Simulation summary

| crystal | system | method | remark | energy relative to rutile [meV per formula unit] |
|---|---|---|---|---|
| α-PbO2-type TiO2 with 2 Sc for Ti and 1 O vacancy in 12 formula units | lowest arrangement found, stress-free | r2SCAN+rVV10 | this method missed its lab check; the rutile cell can't hold a distortion that may lower it; these methods wrongly put other TiO2 phases below rutile; the α-PbO2-type cell's phonons weren't tested | -30.2 |
| anatase TiO2 with 1 Bi for Ti and 1 interstitial H in 8 formula units | lowest arrangement found, stress-free | HSE06 on r2SCAN+rVV10 geometries | the same calculation in r2SCAN+rVV10 missed its lab check; these methods wrongly put other TiO2 phases below rutile | -75.0 |